* Ni4Al3Ge (Im-3m, #229), (211) face, no spin: r2SCAN surface energy per unit area 1.6 J m-2
* W24N47Br (P1, #1): r2SCAN ΔEf -0.3 eV per atom
* YPd4Cu6Au2 (Cm, #8), (010) face: r2SCAN surface energy per unit area 1.5 J m-2
* YAgTe2 (P-3m1, #164): r2SCAN+rVV10 magnetization M 0.0 μB/atom
* L12-ordered NiPt3: r2SCAN magnetization M 0.0 μB/atom
* Ba3NiC6 (P63/m, #176), (0001) face: RPBE hydrogen adsorption energy calculated with the RPBE functional 0.44 eV
* AgHfF7 (P21, #4): r2SCAN+rVV10 mean atomic volume 13 Å^3/atom
* KCuTe (P213, #198): PBEsol theoretical band gap Eg 1.1 eV